First-principles data

With r2SCAN+rVV10, we obtain for a slab model of the tetragonal Hf0.5Zr0.5O2 (001) surface (P42/nmc, free-standing, 5 cation layers) (hkl relative to a 3.6 Å × 3.6 Å × 5.2 Å cell, alternating Hf and Zr cation planes, unpassivated) (remark: not checked against measurements) a tensile surface stress along the 5.06 Å in-plane lattice vector (compression negative) of 2.04 N/m, a surface stress f⊥ (perpendicular to the 5.06 Å cell edge, positive for tension) of 2.13 N/m and an absolute shear surface stress along the 5.06 Å lattice vector of 0.02 N/m.